Calculated properties

1. CFe2V2 [P4/nmm, No. 129]: DFT (r2SCAN) bulk modulus 183 GPa
2. AgCeCl6 [P21/c, No. 14]: r2SCAN+U bulk modulus 18 GPa
3. CuFeGa4O8 [P-1, No. 2]: r2SCAN+U bulk modulus 188 GPa
4. Lu4Zr2MnCo9Si2 [P-3m1]: DFT (r2SCAN) bulk modulus 132 GPa
5. B2Ir5Sc2Sn [P4/mbm, No. 127]: DFT (r2SCAN) bulk modulus 240 GPa
6. Nb2Sb4V3 [C2/m, No. 12]: DFT (r2SCAN) bulk modulus 76 GPa
7. As2BaHg2O8 [P-1, No. 2]: DFT (r2SCAN) bulk modulus 45 GPa
8. Al2O6W [Pbcn, No. 60]: r2SCAN+U bulk modulus 239 GPa
9. Cu3O4 [P21/c, No. 14]: r2SCAN+U bulk modulus 106 GPa
10. PbBi2MgO8 [P2]: DFT (r2SCAN) bulk modulus 132 GPa
11. CoFeMn [Cmcm, No. 63]: DFT (r2SCAN) bulk modulus 145 GPa
12. AsGaMo [Fdd2, No. 43]: DFT (r2SCAN) bulk modulus 141 GPa